α-cristobalite SiO2(101) slab bearing 4.9 single silanols (≡Si-OH) per square nanometer of surface, band of the Si-O stretch of OH bonded to Hf and Si (one mode per cell) at the reacting site before the step Hf-O-H* + SiMe3(NMe2) → Hf-O-SiMe3* + HNMe2 (earlier: HfCl4 binds at O-H and loses Cl as HCl, then H2O replaces the grafted group's Cl with OH, releasing HCl (three times)), A_cell = 1.6 nm² / PBEsol / mean bond distance of the stretching bonds: 1.679 Å